1. GaNi3B [R-3m, No. 166]: EV93 density of states within about 0.4 eV of the Fermi energy 0.553 states/eV per atom
2. TaMoS2Te2, W substituting for Ta in a sheet, 1 in 6: DFT-PBEsol (remark: doubtful) WF 4.82 eV